First-principles data

r2SCAN predicts that the (110) surface of ZrAuGa (space group Pnma) (3.4 Å film) has a nearest-neighbor distance averaged over all atoms of 2.676 Å, a film thickness t from the outermost nuclear positions of 3.262 Å and a shortest nearest-neighbor distance of 2.648 Å.